aqueous Si(OH)₃-OSi(OH)₃ + H₃PO₄ reaction (Si–O cleavage, SiO₂ cluster model), +1 explicit H2O, [etchant] = 1 M, associative route | r2SCAN-D4/SMD//B3LYP-D4 (remark: this method missed its lab check) | ΔG of the product complex vs. separated reactants (25 °C): 12.6 kJ mol⁻¹
monoclinic Ga₂O₃, (Li_Ga + Hᵢ) complex, on Ga bonded to 4 O at 1.84 Å on average, magnetization 2 μB per cell at charge +1 and 1 μB per cell at charge 0 | DFT-r2SCAN (remark: such values missed their lab check) | effective phonon energy ħΩ in charge state +1, along the +1/0 configuration coordinate: 34 meV | Franck–Condon energy E_FC in final charge state 0, from the ground-state geometry of initial charge state +1: 0.83 eV | S (q = 0, from the q = +1 geometry): 17 | effective phonon energy ħΩ in charge state 0, along the +1/0 configuration coordinate: 39 meV | emission FWHM at 0 K for electron capture in charge state +1: 0.45 eV
amorphous ternary oxide containing indium and zinc in a mole ratio of 2 to 1, O atom (bonded to 1 In and 3 Zn; 3.31 Å from the defect) at an O vacancy (charge +2; the missing O was bonded to 2 In and 1 Zn; nearest metals Zn at 1.5 Å, In at 2.1 Å, Zn at 2.7 Å, In at 2.9 Å and Zn at 3.1 Å) | DFT-r2SCAN (remark: such values missed their lab check; a learned potential made the glass) | ¹⁷O quadrupole coupling C_Q (eQV_zz/h): 2.15 MHz | asymmetry parameter of the nuclear quadrupole interaction: 0.33
In(CH₃)₃ + NH₂ → In(CH₂)(CH₃)₂ + NH₃ (abstraction, gas phase) | transition-state theory with Eckart tunneling on r2SCAN-D4//ωB97X-D3(BJ) | log₁₀ of the second-order rate constant (cm³ molecule⁻¹ s⁻¹) in the infinite-pressure limit at 100 °C: -14.1 | log₁₀ of the second-order rate constant (cm³ molecule⁻¹ s⁻¹) in the infinite-pressure limit at 200 °C: -14.0 | log₁₀ of the second-order rate constant (cm³ molecule⁻¹ s⁻¹) in the infinite-pressure limit at 300 °C: -13.9 | log₁₀ of the second-order rate constant (cm³ molecule⁻¹ s⁻¹) in the infinite-pressure limit at 400 °C: -13.8
cleavage of hydrogen from surface-bound CNH₂, with CNH and H both staying adsorbed, on Ni₂Al₃(101̄1) terminated by aluminum | harmonic transition-state theory on optB88-vdW//rev-vdW-DF2 (remark: the same calculation in rev-vdW-DF2 missed its lab check on barriers) | base-10 logarithm of the forward reaction rate constant in s⁻¹ at 200 °C: -2.2 | base-10 logarithm of the forward reaction rate constant in s⁻¹ at 300 °C: 0.5 | base-10 logarithm of the forward reaction rate constant in s⁻¹ at 400 °C: 2.5 | log₁₀(k_−1/s⁻¹), reverse step, per site with θ = 1 for each reacting adsorbate, T = 300 °C: -2.0
Ir in place of one Si atom 4.6 Å below the Si/Ti-terminated C54-TiSi2(131) surface, axes a < b < c | RPBE on rescaled rev-vdW-DF2 geometries (remark: the same calculation in rev-vdW-DF2 missed its lab check on pure metals) | Ir-for-Si substitution energy vs. solid iridium and silicon: 0.91 eV
intermediate in the gas-phase exchange of ligands between Rh(CH₂CHCH₂)₃ and Zn(C₂H₅)₂ to give Rh(CH₂CHCH₂)₂(C₂H₅) and Zn(CH₂CHCH₂)(C₂H₅), spin singlet, new bonds made and old ones not yet broken, off-path | ωB97X-D3(BJ) | bond order (Mayer) of the longer extra carbon–zinc bond joining the two reactants: 0.18 | Hirshfeld fragment charge (first reactant): 0.00 e
shorted FeCAP made of (001)-oriented Pca21 HfO₂ and Pd(111) electrodes, sharp-interface monodomain model, 8 cation planes, fcc Pd strained to the film's in-plane cell, cubic fluorite reference for P | TASK on r2SCAN+rVV10 geometries (remark: not checked against measurements; the electrode is strained by up to 5.3%; an electrode reconstructed) | internal electric field along the film normal (positive along the polarization): 4.5 MV/cm
Si adatom defect in free-standing monolayer MoSi₂N₄ | dielectric-dependent range-separated hybrid r2SCAN (remark: such values missed their lab check) | (+/0) charge transition level above the VBM: 0.93 eV | (+/0) charge transition level below the CBM: 1.91 eV | defect level ε(+1/0) with respect to the vacuum level: -5.09 eV | (0/−) charge transition level above the VBM: 2.62 eV | (0/−) charge transition level below the CBM: 0.23 eV | defect level ε(0/-1) with respect to the vacuum level: -3.40 eV
hexagonal Ta₂AlC in P6₃/mmc, No. 194, Be diffusion by exchange with a vacancy, substituting for Al, as a complex with a vacant Al site | PBEsol on r2SCAN geometries (remark: the same calculation in r2SCAN missed its lab check; diffusion in real samples may be far faster) | diffusion activation energy at the equilibrium vacancy concentration, bulk Al reference: 3.77 eV
ZnO, Niᵢ center, charge state +2, 2 unpaired electrons, free-carrier scattering neglected, defect concentration 1 × 10²⁰ cm⁻³ | HSE06 (partly with r2SCAN force constants) + T-matrix and Boltzmann transport (remark: the same calculation in r2SCAN missed its lab check on dopants that give free carriers; the defect's scattering is probably a little low; leaves out scattering by the defect's spin or reorientation; the longest shear waves are probably too slow) | mode-averaged phonon-defect scattering rate at ν = 0.5 THz: 0.037 ns⁻¹ | mode-averaged phonon-defect scattering rate at ν = 1 THz: 0.65 ns⁻¹
Fe-doped Σ3 (111)[11̄0] symmetric tilt grain boundary of fcc Cu, solute coverage of one atom per 0.66 nm² | DFT-r2SCAN (remark: not checked against measurements) | E_seg^FS (substitutional site in bulk Cu → most stable site on either fracture surface, negative = bound): -0.02 eV
AlN, (B_Al + Zr_Al) complex, ground-state configuration in each charge state | DD-r2SCAN (remark: not checked against measurements) | lowest principal elastic dipole moment at charge 0 (positive sign: defect expands the lattice): -6.4 eV | intermediate eigenvalue of the elastic dipole tensor in charge state 0 (positive for lattice expansion): -0.1 eV | largest eigenvalue of the defect force-dipole tensor at charge 0 (positive when the defect expands the lattice): 4.8 eV
MgZnO2 (Pmc21) with W on 6.25% of the Zn sites (1.3×10²¹ cm⁻³), ordered alloy, periodic array of neutral dopants, at the undoped r2SCAN lattice, site symmetry 1, no spin-orbit coupling | HSE06 on r2SCAN geometries (remark: not checked against measurements; another form is close in energy, and other methods may prefer it) | mean energy of the lowest minority-spin W d level in the conduction band above the valence band edge: 5.52 eV | bottom of the lowest W d level in the minority-spin channel of the conduction band, relative to the valence band maximum: 5.21 eV | lowest minority-spin W d CB resonance, upper edge above E_v: 5.75 eV | occupation of the lowest W d level in the conduction band in the minority-spin channel: 0.0 % | W-projected weight of the lowest spin-minority W d state in the conduction band: 69 %
SiH₂I* on NbSi₂(101̄2) (Si-terminated) with 5.2 I per nm² pre-adsorbed, slab cell with a surface area of 1.53 nm² | rev-vdW-DF2 (remark: the surface itself rearranges; an adsorbed state may be short-lived) | net Bader charge of the adsorbate: -0.09 e | work function change upon adsorption, ΔΦ: 0.17 eV | highest harmonic vibrational frequency of the adsorbate: 2147 cm^-1
bare GaSb(110), etch step *SbH2 + *SbH → *Sb + SbH3(g) (SbH3 forming from SbH2 and a neighbouring SbH; once the site has reacted with 3 HBr), 1.58 nm² cell | rev-vdW-DF2//r2SCAN+rVV10 (remark: not checked against measurements; the initial surface may have a lower form; the path doesn't form the gaseous product) | activation energy E_a: 1.21 eV